With rVV10, we obtain for C2H4Sb4 [Cc, No. 9] (remark: without LO-TO splitting) a highest Γ-point phonon frequency of 2945 1/cm.

With DFT (PBEsol), we obtain for Mg3Al3Si2TaO14 [P321, No. 150] (remark: without LO-TO splitting) a highest Γ-point phonon frequency of 986 1/cm.